With r2SCAN meta-GGA, we obtain for hexagonal YAl(BO<sub>3</sub>)<sub>2</sub> [P6<sub>3</sub>/m] a mean atomic volume of 9.8 Å3/atom.
With r2SCAN+U, we obtain for LaNiInRuO6 [P42] a density ρ of 7.21 g cm⁻³ and an energy relative to competing phases of 35 meV per atom.
With r2SCAN meta-GGA, we obtain for Au₂ScRuO₆ [Imma] (remark: the magnetic order is undecided) a net magnetic moment μ of 0.00 Bohr magnetons per atom.
With the RPA on the rivals' mixture (on r2SCAN's orbitals), we obtain for cubic diiridium phosphide [Fm-3m] an energy above the mixture of competing phases (RPA) of 50 meV per atom.
Calculations on V2CoH6 [I4/mmm] with r2SCAN meta-GGA yield a maximum local magnetic moment of 1.35 μ_B, a saturation magnetic polarisation J<sub>s</sub> of 0.00 T, a magnitude of the spin polarization at the Fermi level of 0.00 % and an energy of the lowest non-ferromagnetic order relative to the ferromagnetic state of -121 meV per magnetic atom.
With r2SCAN+rVV10, we obtain for orthorhombic LaTiSbS<sub>6</sub> [Pmc2<sub>1</sub>] a mean atomic volume of 22.3 Å3/atom.
Calculations on Cu2Co3O4 [R-3m] with r2SCAN+U yield a ΔE<sub>f</sub> of -0.86 eV atom⁻¹.
Calculations on the (013) surface of Ba2SrCu3O7 [Pmmm] with r2SCAN meta-GGA yield a surface energy of 0.95 J m-2.
With r2SCAN meta-GGA, we obtain for the (102) face of tetragonal NbV<sub>4</sub>CrAu<sub>2</sub> [P-4m2] a surface energy of 2.18 J m-2.
With r2SCAN meta-GGA, we obtain for monoclinic NaNdMnWO<sub>6</sub> [P2<sub>1</sub>] (remark: 4f moments left out) a maximum local magnetic moment of 4.06 μ_B, a saturation magnetic polarisation J<sub>s</sub> of 0.00 T and an energy of the lowest non-ferromagnetic order relative to the ferromagnetic state of -14 meV per magnetic atom.
With r2SCAN meta-GGA, we obtain for the (320) face of orthorhombic CdBeSe<sub>2</sub> [Pna2<sub>1</sub>] a surface energy of 0.37 J m-2.
Calculations on tetragonal Zr<sub>3</sub>MoN<sub>5</sub> [P-4] with r2SCAN meta-GGA yield a density ρ of 6.43 g cm⁻³, an energy relative to competing phases of 60 meV per atom and a cohesive energy E<sub>c</sub> of 6.66 eV atom⁻¹.
With r2SCAN+rVV10, we obtain for LaY2P3 [Immm] a ΔE<sub>f</sub> of -1.84 eV atom⁻¹.
Calculations on monoclinic BiVSiO<sub>6</sub> [P2<sub>1</sub>/c] with r2SCAN+rVV10 yield a mean atomic volume of 14.6 Å3/atom.
With r2SCAN meta-GGA, we obtain for hexagonal Sc<sub>3</sub>ZrN [P6<sub>3</sub>/mmc] (remark: the magnetic order is undecided) a maximum local magnetic moment of 0.51 μ_B, a saturation magnetic polarisation J<sub>s</sub> of 0.00 T, a magnitude of the spin polarization at the Fermi level of 0.00 % and an energy of the lowest non-ferromagnetic order relative to the ferromagnetic state of -1 meV per magnetic atom.
With r2SCAN+rVV10, we obtain for rhombohedral Ac<sub>4</sub>AgGeP<sub>3</sub> [R3m] a shear modulus of 33 GPa and a Young modulus of 86 GPa.